With r2SCAN+D3(BJ)-ATM, we obtain for hexagonal ordered In0.5Ga0.5Te in P63mc a mean electron effective mass of 0.28 m_e.